Calculated properties

Formula; Case; Method; Remark; Result
α-cristobalite SiO2(101) with 4.9 single Si-OH groups per nm²; "reaction O-Cu(hfac)* + H2O → O-Cu(OH)* + Hhfac (co-reactant's ligand exchange; following O-H* + Cu(hfac)2 → O-Cu(hfac)* + Hhfac; the grafted Cu is bonded to one O of the surface), 1.63 nm² cell"; r2SCAN+rVV10; -; "TS bond length of the longer of the two Cu–O bonds that are cleaved 2.31 Å; lower bound on the imaginary frequency of the transition state 456 cm-1"
clean monoclinic HfO2(-111) surface; "C atom (in C2F3O2; bonded to 2 O and C) of reacted CF3COOH (split into C2F3O2 (on Hf) and H (on O)), coverage 0.76 per nm²"; HSE06 ΔSCF on r2SCAN+rVV10 geometries; "not checked against measurements; other products may be lower; less sure, as electrons probably drifted into a level that the hole pulls down"; C 1s XPS chemical shift referenced to the C atom bonded to C and 2 O in the free CF3COOH molecule -1.99 eV